Simulation summary

cadmium zinc selenide (Cd3Zn4Se7) [R3m], (0001) plane strained biaxially by +1% by HSE -> wavenumber of the lowest-lying optical phonon at the Brillouin zone centre (negative if imaginary) 22.91 cm-1
EuScZn4 intermetallic [Pmmm] by GGA-PBEsol -> wavenumber of the lowest-lying optical phonon at the Brillouin zone centre (negative if imaginary) 91.32 cm-1
cobalt aluminum germanide (Co3Al2Ge2) [Immm], (100) plane strained biaxially by -0.5% by GGA-PBEsol -> wavenumber of the lowest-lying optical phonon at the Brillouin zone centre (negative if imaginary) 114.5 cm-1
magnesium silver zirconium selenide (MgAg2ZrSe4) [I-42m] by GGA-PBEsol -> wavenumber of the lowest-lying optical phonon at the Brillouin zone centre (negative if imaginary) 19.16 cm-1
potassium magnesium cadmium phosphide (KMg2Cd2P3) [R-3m] by HSE -> wavenumber of the lowest-lying optical phonon at the Brillouin zone centre (negative if imaginary) 52.66 cm-1
LiFeHf2O6 [R3], on the lattice of LiFeTi2O6 by MACE-MPA-0 (machine-learned potential) -> wavenumber of the lowest-lying optical phonon at the Brillouin zone centre (negative if imaginary) 121.4 cm-1
indium telluride (In2Te) [Cmcm] by r²SCAN -> wavenumber of the lowest-lying optical phonon at the Brillouin zone centre (negative if imaginary) 23.89 cm-1
NaPbSeCl [R3m] by GGA-PBEsol -> wavenumber of the lowest-lying optical phonon at the Brillouin zone centre (negative if imaginary) 73.65 cm-1, average electronic part of the relative permittivity 5.840, directionally averaged lattice thermal conductivity κL at 300 K 0.962 W/(m K), basal-plane (⊥ c) lattice thermal conductivity at T = 300 K 1.090 W/(m K), lattice contribution to the c-axis thermal conductivity at 300 K 0.706 W/(m K), Tr(κL)/3 at 300 K with zero isotopic mass variance 0.964 W/(m K)
calcium aluminum nitride (Ca3AlN) [Pm-3m] by r²SCAN -> wavenumber of the lowest-lying optical phonon at the Brillouin zone centre (negative if imaginary) 153.1 cm-1, EPC constant λ 0.286, electronic mean free path ℓ at 300 K 6.312 nm
CdZn2STe2 [I-4m2], -3% uniaxial strain along [001] by vdW-DF-C09 -> wavenumber of the lowest-lying optical phonon at the Brillouin zone centre (negative if imaginary) 30.22 cm-1
barium osmium hydride (Ba2OsH6) [Fm-3m] by r²SCAN -> wavenumber of the lowest-lying optical phonon at the Brillouin zone centre (negative if imaginary) 100.2 cm-1
GaSeI [C2/m] by rVV10 -> wavenumber of the lowest-lying optical phonon at the Brillouin zone centre (negative if imaginary) 30.90 cm-1
AuPd intermetallic [I41/amd] by GGA-PBEsol -> wavenumber of the lowest-lying optical phonon at the Brillouin zone centre (negative if imaginary) 115.0 cm-1
chalcopyrite CuInSe2 [I-42d], (110) plane strained biaxially by +2.4% by GGA-PBEsol -> wavenumber of the lowest-lying optical phonon at the Brillouin zone centre (negative if imaginary) 59.01 cm-1
Hf2In2N [R-3m] by HSE -> wavenumber of the lowest-lying optical phonon at the Brillouin zone centre (negative if imaginary) 55.50 cm-1
B4N2PAs [R3m], +0.8% uniaxial strain along [11-20] by SevenNet-l3i5 (machine-learned potential) -> wavenumber of the lowest-lying optical phonon at the Brillouin zone centre (negative if imaginary) 136.9 cm-1